Computed values

We ran MACE-MPA-0 (machine-learned potential) on monoclinic Y₂K₂S₃O (Pm, monoclinic) and found that its bulk modulus is 42 GPa.
We ran DFT (r2SCAN) on a neutral Si vacancy (site 4 of 6) in orthorhombic ordered Hf₀.₂₅Zr₀.₂₅Ti₀.₅Si₂ (Amm2, orthorhombic) (36 atoms per supercell) and found that its mean outward shift of the defect site's first shell of neighbours is 0.001 Å and its largest shift of a host atom is 0.105 Å.
We ran DFT (PBEsol) on an Ag dopant on a Mg site in rhombohedral ordered Mg₀.₅Zn₀.₅Sn₀.₅Ge₀.₅O₃ (R3, rhombohedral) (sublattice concentration 1/4) and found that its net spin moment of the cell is 0.999 μB and its largest spin moment on one atom is 0.421 μB.
When a neutral P-on-Cd antisite in Cd2AsP3 (C2) (24-atom cell) is calculated with DFT (r2SCAN), the mean outward shift of the defect site's first shell of neighbours is -0.038 Å and the largest shift of a host atom is 0.272 Å.